At the r2SCAN level, Mo2Cr4Zn3C3 (C2/c) shows a magnetic moment of 0.00 Bohr magnetons per atom.
At the r2SCAN+rVV10 level, Rb3Y3PuSe8 (R-3m, no. 166) shows a magnetic moment of 0.27 Bohr magnetons per atom.
According to r2SCAN, Fe2NiAu (P4/mmm, no. 123) has a magnetic moment of 1.70 Bohr magnetons per atom.
According to r2SCAN+rVV10, EuUI6 (C2/c, no. 15) has a magnetic moment of 1.12 Bohr magnetons per atom.
At the r2SCAN+U level, LiTlNpI6 (P-31c, no. 163) shows a magnetic moment of 0.33 Bohr magnetons per atom.
According to r2SCAN+rVV10, KYbGeSe4 (P2_1, no. 4) has a magnetic moment of 0.00 Bohr magnetons per atom.
At the r2SCAN level, VCu3Au4 (Pmma, no. 51) shows a magnetic moment of 0.00 Bohr magnetons per atom.
At the r2SCAN level, Mn2IrGa (P4/mmm) shows a magnetic moment of 0.00 Bohr magnetons per atom.